Q: What does DFT-LDA give for a neutral O vacancy in Bi2O2Se in I4/mmm (25-atom cell, from the pure elements) (remark: doubtful: it includes the strain energy of another functional's geometry)?
A: The formation energy is 3.6 eV.

Task: estimate the PBE+D3(BJ) result for the neutral Se vacancy (site 3 of 4) in Hf3TiS4Se4 in P3m1 (48-atom host supercell, chemical potentials taken from the elemental phases) (remark: doubtful).
Answer: formation energy 2.2 eV

Task: estimate the DFT (PBE) result for the neutral I vacancy in Sr2H3I in P-3m1 (24-atom host supercell, chemical potentials taken from the elemental phases).
Answer: formation energy 3.5 eV

Q: What does PBE+D3(BJ) give for the neutral Mg vacancy in magnesium gallium aluminum oxide (MgGaAlO4) in Imma (28-atom host supercell, chemical potentials taken from the elemental phases) (remark: doubtful: it includes the strain energy of another functional's geometry)?
A: The formation energy is 9.1 eV.

Q: What does DFT (PBE) give for the neutral N vacancy (site 2 of 8) in Sn2GeSi3N8 in Pm (28-atom host supercell, chemical potentials taken from the elemental phases)?
A: The formation energy is 3.2 eV.

Q: What does DFT (PBE) give for a neutral H interstitial in M'-YTaO4 in P2/c (24-atom cell, from the pure elements)?
A: The formation energy is 2.2 eV.

Task: estimate the DFT (PBEsol) result for a neutral N interstitial in ScNi2 in Fd-3m (24-atom cell, Ni-rich).
Answer: formation energy -0.1 eV

Task: estimate the DFT (PBEsol) result for a neutral C vacancy (site 2 of 5) in Ta2Si3C5 in R3m (40-atom cell, from the pure elements).
Answer: formation energy 0.9 eV

Q: What does DFT-LDA give for a neutral In antisite on the Y site in yttrium indium nitride (YIn3N4) in Pm-3m (32-atom host supercell, chemical potentials taken from the elemental phases)?
A: The formation energy is 3.6 eV.

Task: estimate the DFT (PBE) result for the neutral Li vacancy (next to 1 Co, 5 Li and 4 N) in lithium cobalt nitride (Li3CoN2) in C2/c (24-atom host supercell, chemical potentials taken from the elemental phases).
Answer: formation energy 0.7 eV

Q: What does DFT-LDA give for a neutral P vacancy in Ga5P2As3 in Cm (30-atom cell, from the pure elements) (remark: doubtful: it includes the strain energy of another functional's geometry)?
A: The formation energy is 3.4 eV.

Task: estimate the DFT (PBE) result for a neutral Li interstitial in NaLiTaNbO6 in R3 (40-atom cell, from the pure elements).
Answer: formation energy -0.4 eV